DFT results

Task: estimate the DFT (r2SCAN) result for YOI in P4/nmm.
Answer: high-frequency dielectric constant ε∞ (r2SCAN) 4.38